Computed values

r2SCAN+rVV10 with HSE06 band edges predicts that TiAlN2(001) (P4/mmm) [rock salt (100)]/Mg2Ge(110) (Fm-3m) (remark: this method failed a lab check: a barrier's change between two metals on one substrate) has a Φ_Bn of 0.0654 eV and a Φ_Bp of 0.356 eV.
r2SCAN+rVV10 with HSE06 band edges predicts that Ta(110) (Im-3m)/YCuO2(10-10) (P6_3/mmc) (remark: this method failed a lab check: a barrier's change between two metals on one substrate) has a Φ_Bn of 1.30 eV and a Φ_Bp of 2.63 eV.
r2SCAN+rVV10 with HSE06 band edges gives Nd(0001) (P6_3/mmc)/CaZn2As2(0001) (P-3m1) (remark: this method failed a lab check: a barrier's change between two metals on one substrate; 4f levels left out) a Φ_Bn of 0.749 eV and a Φ_Bp of 0.464 eV.
r2SCAN+rVV10 with HSE06 band edges predicts that W(110) (Im-3m)/Ba2ZnN2(110) (I4/mmm) (remark: this method failed a lab check: a barrier's change between two metals on one substrate) has a Φ_Bn of -0.185 eV and a Φ_Bp of 1.37 eV.
r2SCAN+rVV10 with HSE06 band edges predicts that Cu(100) (Fm-3m)/Si(100) (Fd-3m), lattice match 3 (remark: this method failed a lab check: a barrier's change between two metals on one substrate) has a Φ_Bn of 0.598 eV and a Φ_Bp of 0.518 eV. Experiment gives Cu on Si a Schottky barrier for electrons of 0.61 eV (n-type Si, polycrystalline metal, (111) and (100) faces; UHV samples give higher barrier, I-V) and a Schottky barrier for holes of 0.46 eV (300 K).
r2SCAN+rVV10 with HSE06 band edges predicts that the KBr(110) (rock salt structure)/Os(0001) interface has a Φ_Bn of 2.40 eV.
r2SCAN+rVV10 with HSE06 band edges predicts that MnSb(10-10) (P6_3/mmc)/PtS(101) (P4_2/mmc) (remark: this method failed a lab check: a barrier's change between two metals on one substrate) has a Φ_Bn of 0.749 eV and a Φ_Bp of 0.817 eV.
r2SCAN+rVV10 with HSE06 band edges predicts that MoN(11-20) (P6_3mc)/PdF4(100) (Fdd2) (remark: this method failed a lab check: a barrier's change between two metals on one substrate) has a Φ_Bn of 0.964 eV and a Φ_Bp of 1.99 eV.
r2SCAN+rVV10 with HSE06 band edges predicts that ZrMo2(110) (Fd-3m)/MgTe2O5(001) (Pbcn) (remark: this method failed a lab check: a barrier's change between two metals on one substrate) has a Φ_Bn of 1.51 eV and a Φ_Bp of 1.76 eV.
r2SCAN+rVV10 with HSE06 band edges predicts that B13C2(0001) (R-3m)/InGaN2(010) (Pmc2_1) [wurtzite (10-10)] (remark: this method failed a lab check: a barrier's change between two metals on one substrate) has a Φ_Bn of -0.193 eV and a Φ_Bp of 1.79 eV.
r2SCAN with hybrid band edges predicts that amorphous Ta0.5Tm0.5O1.71N0.19 on 4H-SiC (remark: a learned potential made the glass; this method failed a lab check: barrier for electrons; 4f levels left out) has a conduction band offset (barrier for electrons) of 0.0360 eV.
r2SCAN+rVV10 with HSE06 band edges predicts that the Hf(10-10)/monolayer WS2 contact (remark: the sheet didn't stay whole; this method failed a lab check: a barrier's change between two contacts, against spectra) has a Φ_Bn of 1.22 eV and a Φ_Bp of 0.845 eV.
r2SCAN+rVV10 with HSE06 band edges gives V2B3(010) (Cmcm)/HfO2(100) (P4_2/nmc) (remark: this method failed a lab check: a barrier's change between two metals on one substrate) a Φ_Bn of 2.33 eV and a Φ_Bp of 3.97 eV.
r2SCAN+rVV10 with HSE06 band edges gives Ag(111) (Fm-3m)/RbAlF4(001) (P4/mbm) (remark: this method failed a lab check: a barrier's change between two metals on one substrate) a Φ_Bn of 6.29 eV and a Φ_Bp of 3.37 eV.
r2SCAN+rVV10 with HSE06 band edges predicts that MoP(0001) (P-6m2)/BiGaO3(001) (Pcca), lattice match 2 (remark: this method failed a lab check: a barrier's change between two metals on one substrate) has a Φ_Bn of 0.957 eV and a Φ_Bp of 1.98 eV.
r2SCAN+rVV10 with HSE06 band edges gives Pd(110) (Fm-3m)/Ba2ZnAs2(110) (Ibam), lattice match 2 (remark: this method failed a lab check: a barrier's change between two metals on one substrate) a Φ_Bn of 0.256 eV and a Φ_Bp of 0.860 eV.